compound & symmetry & lab value & theory & result \\
\hline
Br4Nb & C2/m & - & r2SCAN and r2SCAN+rVV10 & electronic part of the relative permittivity (ε_el) 5.27; lattice contribution to the static dielectric constant 2.55; index of refraction 2.30; n_max − n_min 0.532; sub-gap reflectivity R 0.155; electronic polarisability 20.1 Å³ per formula unit \\
Ga2S4Sr & Cccm & - & DFT-HSE06 & electronic part of the relative permittivity (ε_el) 4.64; index of refraction 2.15; n_max − n_min 0.220; sub-gap reflectivity R 0.134; electronic polarisability 21.9 Å³ per formula unit \\
AlBaF7Zn & P21/c & - & DFT-HSE06 & electronic part of the relative permittivity (ε_el) 2.22; index of refraction 1.49; n_max − n_min 0.019; sub-gap reflectivity R 0.039; electronic polarisability 8.71 Å³ per formula unit \\
MnSn(BO3)2 & R-3 & refractive index 1.854 (tusionite, at 589 nm) & r2SCAN+U and HSE06 & electronic part of the relative permittivity (ε_el) 3.30; lattice contribution to the static dielectric constant 5.79; index of refraction 1.82; n_max − n_min 0.109; sub-gap reflectivity R 0.084; electronic polarisability 10.5 Å³ per formula unit \\